We ran RPBE on a Si dangling bond (backed by three Si, a centre of the Pb family) near the interface of SiO₂ on fully strained Si₀.₇₅Ge₀.₂₅(110) (a∥ = a_Si) (0.7 Å into the Si0.75Ge0.25 from interface 2, total charge 0, reaction: Si-H + HF → Si-F + H2) (remark: one path at one site in one model; an end point may not be fully relaxed; the products have a lower arrangement; not checked against measurements) and found that its FS energy vs. lone neutral passivated center and HF(g) is 1.13 eV.